## Tl2PbTiO4 (Pmn21), N on O's site
the study of a defect (r2SCAN, against HSE06's band edges) results
defect's formation energy in mid-gap, under the growth that favours it: 2.60 eV

## orthorhombic SnBeN2 (Pna2_1), Al at the Sn position (Al_Sn)
the study of a defect (r2SCAN+rVV10, against HSE06's band edges) results
defect's formation energy in mid-gap, under the growth that favours it: 1.10 eV

## orthorhombic Sr3SiO (Pnma), H at an interstitial site (H_i)
the study of a defect (r2SCAN+rVV10, against HSE06's band edges) results
defect's formation energy in mid-gap, under the growth that favours it: 0.83 eV

## alpha-Cu2BaSe2, H at an interstitial site (H_i)
the study of a defect (r2SCAN, against HSE06's band edges) results
defect's formation energy in mid-gap, under the growth that favours it: 1.91 eV

## rhombohedral Mg3SiTe (R-3m), H at an interstitial site (H_i)
the study of a defect (r2SCAN+rVV10, against HSE06's band edges) results
defect's formation energy in mid-gap, under the growth that favours it: 1.47 eV

## rhombohedral ZnCuLiTe2 (R3m), H at an interstitial site (H_i)
the study of a defect (r2SCAN, against HSE06's band edges, with one trapped carrier's self-interaction removed) results
defect's formation energy in mid-gap, under the growth that favours it: 1.88 eV

## tetragonal ordered In0.5Ga0.5N (P-4m2), Si at the Ga position (Si_Ga)
the study of a defect (r2SCAN, against HSE06's band edges) results
defect's formation energy in mid-gap, under the growth that favours it: -0.74 eV

## Ruddlesden-Popper strontium orthostannate (I4/mmm), K at the Sr position (K_Sr)
the study of a defect (r2SCAN, against HSE06's band edges, with one trapped carrier's self-interaction removed) results
defect's formation energy in mid-gap, under the growth that favours it: -0.10 eV

## orthorhombic SnSr3Se4 (Cmmm), As at the Se position (As_Se)
the study of a defect (r2SCAN+rVV10, against HSE06's band edges, with one trapped carrier's self-interaction removed) results
defect's formation energy in mid-gap, under the growth that favours it: 0.75 eV

## trigonal PbNa2S2 (P-3m1), Cl at the S position (Cl_S)
the study of a defect (r2SCAN, against HSE06's band edges) results
defect's formation energy in mid-gap, under the growth that favours it: -0.03 eV

## orthorhombic GaScTe3 (Pnma), H at an interstitial site (H_i)
the study of a defect (r2SCAN, against HSE06's band edges) results
defect's formation energy in mid-gap, under the growth that favours it: 1.76 eV

## orthorhombic PdK2Te2 (Immm), H at an interstitial site (H_i)
the study of a defect (r2SCAN+rVV10, against HSE06's band edges) results
defect's formation energy in mid-gap, under the growth that favours it: 1.73 eV